crystal, system, functional, remark, ¹⁷O quadrupolar coupling constant C_Q [MHz]
InGaZnO4 (amorphous), "O atom (bonded to 1 In and 2 Ga; 3.26 Å from the defect) at an O vacancy (charge 0; the missing O was bonded to 2 Ga and 1 Zn; nearest metals Ga at 2.3 Å, Zn at 2.7 Å, Ga at 3.1 Å, Ga at 3.2 Å and Zn at 3.5 Å)", LAK on r²SCAN geometries, such values missed their lab check; a learned potential made the glass; includes a lasting rearrangement of the glass, 3.80